Calculated properties

N(CH3)2* dissociating to CH3NCH2* + H* on Al/Cu-terminated θ-CuAl2(101); harmonic transition-state theory on r2SCAN+rVV10//rev-vdW-DF2 (remark: the same calculation in rev-vdW-DF2 missed its lab check on barriers); log10 of the forward rate constant in s⁻¹ (200 °C) -2.5; log10 of the forward rate constant in s⁻¹ (300 °C) 0.3; log10 of the forward rate constant in s⁻¹ (400 °C) 2.3; log10 of the backward rate constant in s⁻¹ (300 °C, per site at unit coverages) 3.6
B20 CoSi(001) / TaN(111) / B20 CoSi(001) trilayer whose rock-salt TaN spacer is 7 atomic planes thick and Ta-terminated, bottom layer first, near-coincidence cell with 5, 12 and 5 surface unit cells, strain no more than 2.7%, twist angles between neighbouring crystals' close-packed directions θ1 = 7°, θ2 = 7°; r2SCAN (remark: this method missed its lab check; an idealized interface); work of adhesion (between the lower CoSi and the TaN) 4.28 J/m²
OSG (SiCOH) with a Si-CH2-Si to Si-O-Si ratio of 1:3 (Si32C16O48H32 cell), reaction Si-O + CH3OH → Si-OCH3 + H-O of one molecule with one Si-O bond, unreacted molecule next to one representative bond, d(Si–O) = 1.62 Å, ∠Si–O–Si = 143°, attacked Si bound to 3 O + 1 C, leaving O to 2 Si; r2SCAN+rVV10 (remark: the glass is a bond-switching model); Bader charge of the attacked Si 3.16 e; Bader charge of the leaving O -1.64 e; Bader charge of the molecule's O -1.18 e; Bader charge of the transferred H 0.63 e
theta-alumina, oxygen divacancy, charge +1, spin 1/2, on the O site with 3 Al at a mean 1.83 Å and the O site with 3 Al at a mean 1.79 Å, about C1 symmetry, nucleus: Al with 2 O at 1.78 to 1.81 Å, with the most spin; HSE06 (remark: this charge is never the stable one; the isotropic part lacks core polarization); isotropic ²⁷Al hyperfine coupling a -9.55 MHz; axial ²⁷Al hyperfine coupling b (A∥ = a + 2b) 27.3 MHz
aqueous oxidation of the Si-Ge bond of Si(OH)2-Ge on an edge of a ten-atom cage cut from silicon and capped with H, as on a (100) face, with Si elsewhere (a cluster model of SiGe) by peracetic acid, 3 more waters included explicitly, 1 mol dm⁻³ etchant, oxidation proceeds stepwise; ωB97M-V/C-PCM//B3LYP-D4 (remark: this method missed its lab check; the change with temperature is unreliable; ωB97M-V's barriers for Ge and SiGe are far above those from measured etch rates); log10 of the Eyring rate per bond in s⁻¹ (80 °C, 1 mol/L of etchant) -1.0
hafnium diboride in P6/mmm, hexagonal, Be solute, element-rich limits at μi = μi(pure element) or where a vacancy formation energy reaches zero, other compounds neglected; r2SCAN (remark: not checked against measurements; may not be converged with the cell's size; this route is in doubt); equilibrium activation energy of diffusion as an interstitial, from its most stable site (Hf-rich) 8.88 eV; equilibrium activation energy of diffusion as an interstitial, from its most stable site (B-rich) 7.27 eV
carbon-doped polar orthorhombic HfO2 (space group Pca2_1), C on 3.12% of anion sites, compensating V_O on 3.12% of O sites, Hf32C2O60 supercell, zero stress; r2SCAN+rVV10; effective coordination number of Hf 6.6; mean bond length of Hf 2.133 Å; effective coordination number of O 3.4; mean bond length of O 2.130 Å; effective coordination number of C 3.4; mean bond length of C 2.222 Å
gas-phase addition MoO2(acac)2 + CH3OH -> MoO(CH3O)(acac)2(OH), where acac is acetylacetonate, acac: acetylacetonate; ωB97X-D3(BJ); activation entropy at 298 K and 1 bar (from separated reactants, singlet path) -178.6 J/(mol K); zero-point contribution to the activation enthalpy (from separated reactants, singlet path) -4.1 kJ/mol
dehydrated amorphous SiO2 surface exposing strained silicon atoms and bearing 1.4 free OH groups per square nanometer, C atom (bonded to 3 H and N; one of 4 alike) of intact adsorbed Zr(NEtMe)4, areal coverage of 0.69 per square nanometer; r2SCAN on r2SCAN+rVV10 geometries (remark: one small patch, and a learned potential made the glass; the surface is metastable, as it has a lower form; at best metastable, as a reacted form is lower); Bader charge of C (ground state) 0.52 e; Bader charge of C (with the core hole, counting its charge) -0.76 e; adsorbate's gain of Bader electrons with the core hole (which overstates the charge transfer) 0.08; range of the initial-state C 1s shifts over the like atoms (highest less lowest) 0.64 eV
non-crystalline Ga-Zn oxide of metal composition Ga:Zn = 5:1, O atom (bonded to 3 Ga; to 4 Ga without the defect; 2.95 Å from the defect) at an O vacancy (charge +2; the missing O was bonded to 3 Ga; nearest metals Ga at 2.3 Å, Ga at 2.3 Å, Ga at 2.9 Å, Ga at 3.0 Å and Zn at 3.3 Å); r2SCAN (remark: not checked against measurements; a learned potential made the glass; includes a lasting rearrangement of the glass; without the cell's charged background, about 0.2 eV higher per unit of positive charge; with the core hole its sign may differ); initial-state O 1s binding-energy shift (relative to its element's mean in the defect-free film) 0.39 eV; initial-state O 1s binding-energy shift (relative to the same atom without the defect) 0.11 eV
Si–Si bond rupture on H₂O attack in aqueous medium (silicon represented by the cluster SiH2(SiH3)–SiH3), 4 additional explicit water molecules, pure water, direct pathway without an adduct; ωB97M-V/SMD//B3LYP-D4 (remark: this method missed its lab check); electronic energy of the reactant complex relative to the separated reactants -21.5 kJ/mol; electronic energy of the transition state relative to the separated reactants (Si-O forms, Si-Si breaks and 4 H transfers) 84.7 kJ/mol; electronic energy of the product complex relative to the separated reactants -82.9 kJ/mol
In2O3 (cubic, Ia-3) with a substitutional Nb content of 4.8×10²⁰/cm³ (1.56% of In lattice sites), ordered neutral dopants, site CN = 6 (O neighbors), undoped-host lattice (r2SCAN), site sym. 2, w/o SOC; r2SCAN (remark: not checked against measurements); band velocity relative to the undoped band's (corrected for the array's band folding, at the Fermi surface) 0.98; spectral weight kept by the unfolded band (at the Fermi surface) 98 %; share of the band on Nb (at the Fermi surface) 0.5 %; share of the band on the replaced atom before doping (at the Fermi surface) 0.8 %
Ta in the core of the Σ13 (320)[001] STGB in FCC Cu, Cu-site substitution, solute areal density 1.45 nm⁻²; r2SCAN; shortest Ta-Cu distance 2.69 Å; Bader charge of the Ta solute 1.23 e; expansion normal to the boundary, relative to the clean one 0.06 Å
P-4m2 GaAlAs2 with 6.8×10²⁰ Cd atoms/cm³ occupying 6.25% of the Al positions, atomically ordered alloy, neutral dopants on a regular lattice, r2SCAN cell of the dopant-free crystal, SOC off; LAK on r2SCAN geometries (remark: the same calculation in HSE06 missed its lab check); calculated change in the band gap (undoped host with as many holes in jellium) 0.009 eV; rise of the absorption edge (undoped host with as many holes in jellium) 0.226 eV; optical effective mass (undoped host with as many holes in jellium) 0.500 m_e; unscreened plasma energy (undoped host with as many holes in jellium) 1.37 eV
non-crystalline In-Zn oxide of metal composition In:Zn = 2:1, O atom (bonded to 3 In and 1 Zn; 2.97 Å from the defect) at interstitial H (charge -1; as a hydroxyl; nearest metals Zn at 2.4 Å, Zn at 2.6 Å, In at 2.7 Å, In at 2.8 Å and In at 2.8 Å); r2SCAN (remark: not checked against measurements; a learned potential made the glass; it may ionize in a larger cell; metals trap two of the electrons, and in HSE06 such forms are almost never as stable as charge +1; without the cell's charged background, about 0.2 eV higher per unit of positive charge; with the core hole its sign may differ); initial-state O 1s binding-energy shift (relative to its element's mean in the defect-free film) 0.05 eV; initial-state O 1s binding-energy shift (relative to the same atom without the defect) 0.17 eV
reaction TaCp(CO)2* → Ta(CO)2* + (Cp)* on N-terminated ε-TaN(10-11); harmonic transition-state theory on rev-vdW-DF2 (remark: this method missed its lab check on barriers; a pose with a barely broken bond is lower; a much lower path may exist); log10 of the forward rate constant in s⁻¹ (200 °C) 2.1; log10 of the forward rate constant in s⁻¹ (300 °C) 4.1; log10 of the forward rate constant in s⁻¹ (400 °C) 5.4
ZrCp(NMe2)3 adsorbed on bare bixbyite In2O3(111), coverage 0.56 per nm², intact; RPBE-D3//r2SCAN+rVV10 (remark: not checked against measurements); adsorption energy (negative if bound) -2.02 eV
molybdenum in Im-3m, cubic, pair of substitutional nickel (replacing molybdenum) and interstitial carbon atoms, supercell, N_sites = 108; RPBE on rescaled r2SCAN geometries (remark: not checked against measurements; the interaction reaches far, so further shells and periodic images may matter); binding energy (of the most stable configuration found, positive if they attract) 0.972 eV
a-InGaZnO4 terminated by OH at an areal density of 6.9 nm⁻², band of the Zn-O stretch of OH bonded to two Zn (one mode per cell) at the reacting site after the step O-AlCl2* + H2O → O-AlCl(OH)* + HCl (earlier: AlCl3 monomer binds at O-H and loses Cl as HCl), supercell cross-section 1.2 nm²; rev-vdW-DF2 (remark: one small patch, and a learned potential made the glass; the product may have lower forms); mean length of the stretching bonds 2.018 Å
gaseous TeO, name: tellurium monoxide; binary-encounter-Bethe (BEB) theory on G0W0 levels//ωB97X-D3(BJ) (remark: not checked against measurements); total electron-impact ionization cross section at 10 eV 0.105 Å²; total electron-impact ionization cross section at 12 eV 0.518 Å²; total electron-impact ionization cross section at 15 eV 1.49 Å²; total electron-impact ionization cross section at 20 eV 2.95 Å²; total electron-impact ionization cross section at 30 eV 4.85 Å²; total electron-impact ionization cross section at 50 eV 6.25 Å²
gaseous TaO2Cl, name: chlorodioxotantalum; G0W0@ωB97X-D3(BJ)//ωB97X-D3(BJ) (remark: not checked against measurements); binding energy of occupied level 1 (counted from the highest, with levels of like energy grouped) 10.9 eV; binding energy of occupied level 2 (counted from the highest, with levels of like energy grouped) 11.8 eV; binding energy of occupied level 3 (counted from the highest, with levels of like energy grouped) 12.0 eV; binding energy of occupied level 4 (counted from the highest, with levels of like energy grouped) 12.2 eV; binding energy of occupied level 5 (counted from the highest, with levels of like energy grouped) 12.9 eV; binding energy of occupied level 6 (counted from the highest, with levels of like energy grouped) 13.0 eV
an extra In atom in amorphous La2O3, charge +1, mean over cells; r2SCAN+rVV10 on r2SCAN geometries (remark: not checked against measurements; a learned potential made the glass; a lower path may be missing; the glass settles at the lowest site, which raises the barrier); barrier to migrate 10 Å from its lowest site 3.47 eV
reaction Ti(CH3CH(CH3)O)4* + H* → Ti(CH3CH(CH3)O)3* + CH3CH(CH3)OH* on Si/Ti-terminated Ti5Si3(0001); rev-vdW-DF2 (remark: the program warned about an electronic state; the saddle is only one stage's, and another may be higher; a much lower path may exist; DFT didn't follow the whole path); Ti-O distance in the transition state (breaking bond) 2.18 Å; O-H distance in the transition state (forming bond) 1.29 Å; magnitude of the transition state's imaginary frequency (rigid slab) 1202 cm-1; net Bader charge on the adsorbate in the transition state -0.54 e; zero-point correction to the forward barrier -0.09 eV
monoclinic hafnium oxide, defect pair of Nb incorporated on the Hf sublattice and Al incorporated on the Hf sublattice, charge +1, spin 1/2, about C1 symmetry, nucleus: Hf with 7 O at 2.03 to 2.28 Å, 2.28 Å from the atom with the most spin; HSE06 (remark: a lower, rearranged state exists; the isotropic part lacks core polarization); isotropic ¹⁷⁷Hf hyperfine coupling a -14.7 MHz; axial ¹⁷⁷Hf hyperfine coupling b (A∥ = a + 2b) -0.76 MHz
aqueous cleavage of the Si-Si bond of SiF3-SiH2CH3 (a cluster model of carbon-doped silicon) by F⁻, 3 additional explicit water molecules, 1 M etchant, associative mechanism; DLPNO-CCSD(T)/CBS//B3LYP-D4 plus ωB97M-V/SMD solvation (remark: this method missed its lab check; the change with temperature is unreliable); log10 of the Eyring rate per bond in s⁻¹ (80 °C, 1 mol/L of etchant) -3.3
diffusion of the pair of substitutional P and a vacancy on Rh sites along the Σ3 (111)[1-10] symmetric tilt grain boundary in CsCl-type RhAl; r2SCAN (remark: not checked against measurements); migration barrier (along [1-10]) 1.90 eV; migration barrier (along [11-2]) 1.90 eV; migration barrier in the easiest direction minus the bulk's -1.64 eV; migration barrier in the easiest direction minus the bulk's, plus the segregation energy -4.11 eV
Si(100)-(2×1), with one H on each dimer atom, one impact of a neutral 5 eV H atom, incident along the normal, aimed at a point 0.1 Å from the highest Si atom, on a line that passes 0.58 Å from H 1.4 Å above the top and 0.10 Å from Si at the top, slab at 0 K; r2SCAN molecular dynamics (remark: not checked against measurements; the total energy wasn't well conserved; one trajectory, not a mean); kinetic energy of the reflected H 1.52 eV; share of its energy that the reflected H keeps 30.4 %
short-circuited ZrB2(0001)/Hf0.5Zr0.5O2(001)/ZrB2(0001) capacitor with a polar Pca2_1 film and Zr-terminated electrodes, 8 cation planes thick, ordered alloy, AlB2-type ZrB2 strained to fit the film, abrupt single-domain model, polarization counted from cubic fluorite, polarized from bottom to top, with one O moved from the film's outermost layer into the electrode at the bottom interface, one per 79 Å², neutral cell; PBEsol with a finer k-mesh on r2SCAN+rVV10 geometries (remark: the same calculation in r2SCAN+rVV10 missed its lab check; the film became distorted at an interface); energy to move that O into the electrode 7.59 eV
C-site vacancy in the interface region of SiO2 on a 4H-SiC(1-100) substrate, in 4H-SiC, 2.1 Å from interface 2, site coordinated by 4 Si; HSE06 (remark: one site in one model; the defect moves or rebonds away from this site); net spin moment (charge state +2) 0.00 μB; shortest distance across the vacancy, Si-Si (charge state +2) 3.09 Å
non-crystalline Ga-Zn oxide of metal composition Ga:Zn = 1:2, O atom (bonded to 1 Ga and 3 Zn; 3.31 Å from the defect) at an O vacancy holding one H (charge -1; as H on metal; the missing O was bonded to 1 Ga and 3 Zn; nearest metals Zn at 1.3 Å, Ga at 1.7 Å, Zn at 2.0 Å, Zn at 2.1 Å and Zn at 3.2 Å); r2SCAN (remark: such values missed their lab check; a learned potential made the glass; it may ionize in a larger cell; metals trap two of the electrons, and in HSE06 such forms are almost never as stable as charge +1); quadrupole coupling C_Q of ¹⁷O 3.53 MHz; field-gradient asymmetry η 0.42
NH2/H-terminated AlN(10-10) (one NH2 per surface Al, one H per surface N), reaction N-H* + SiH2(NEt2)2 → N-SiH2(NEt2)* + HNEt2 (first ligand exchange), slab area 0.93 nm² per cell; transition-state theory on rev-vdW-DF2//r2SCAN+rVV10 (remark: r2SCAN+rVV10 missed its lab check on barriers; a higher saddle may lie on the way; crowded by its periodic images); log10 of the rate constant of crossing the barrier in s⁻¹ (from the adsorbed state, 100 °C) 1.1; log10 of the rate constant of crossing the barrier in s⁻¹ (from the adsorbed state, 200 °C) 3.3; log10 of the rate constant of crossing the barrier in s⁻¹ (from the adsorbed state, 300 °C) 4.7; log10 of the rate constant of crossing the barrier in s⁻¹ (from the adsorbed state, 400 °C) 5.7
gallium arsenide, defect pair of Sn incorporated on the Ga sublattice and C incorporated on the As sublattice, charge 0, atom: As with 3 Ga at 2.46 to 2.48 Å and 1 Sn at 2.64 Å, 2.6 Å from the defect; r2SCAN ΔSCF (remark: such values missed their lab check; one k-point can split like atoms by about 0.3 eV); core-level As 3d binding-energy shift (relative to the perfect crystal) 0.17 eV; initial-state part of the As 3d shift (relative to the perfect crystal) 0.22 eV; final-state (screening) part of the As 3d shift (relative to the perfect crystal) -0.05 eV